Calculated properties

According to transition-state theory on r²SCAN+rVV10, the reaction B-O + HBr → B-Br + H-O of one molecule with one B-O bond in BPSG with an atomic ratio B:P:Si = 3:2:14 (modeled as Si28B6P4O75) (at one 1.36 Å bond picked as typical, with the attacked B bonded to 3 O, and the leaving O to 1 B and 1 Si at an angle of 137° to the bond) (remark: not checked against measurements; the glass is a bond-switching model; the attacked bond doesn't fully break; no tunnelling or back reaction) has a log10 of the frequency factor in s⁻¹ at 25 °C, zero-point term included of 13.7, a base-10 logarithm of the unimolecular rate constant in s⁻¹ for reaction of the pre-reactive complex at 400 °C of 5.5, a log10 per-bond rate (s⁻¹, equilibrated with 1 bar of gas, 400 °C) of -3.5, a log10 of the frequency factor in s⁻¹ at 400 °C, zero-point term included of 13.2, a base-10 logarithm of the unimolecular rate constant in s⁻¹ for reaction of the pre-reactive complex at 900 °C of 8.6 and a log10 per-bond rate (s⁻¹, equilibrated with 1 bar of gas, 900 °C) of 0.4.
At the transition-state theory on r²SCAN+rVV10 level, the reaction Ge-Se + H2O → Ge-OH + H-Se of one molecule with one Ge-Se bond in GeSe with an amorphous structure (at one 2.37 Å bond picked as typical, with the attacked Ge bonded to 2 Se and 2 Ge, and the leaving Se to 2 Ge at an angle of 107° to the bond) (remark: not checked against measurements; a learned potential made the glass; other bonds change too; the highest of 2 saddles; includes the molecule's move from another atom, where it may react more easily; no tunnelling or back reaction) shows a log10 of the frequency factor in s⁻¹ at 25 °C, zero-point term included of 13.0, a base-10 logarithm of the unimolecular rate constant in s⁻¹ for reaction of the pre-reactive complex at 400 °C of 5.0, a log10 of the frequency factor in s⁻¹ at 400 °C, zero-point term included of 12.3, a base-10 logarithm of the unimolecular rate constant in s⁻¹ for reaction of the pre-reactive complex at 900 °C of 7.9 and a log10 of the frequency factor in s⁻¹ at 900 °C, zero-point term included of 12.1.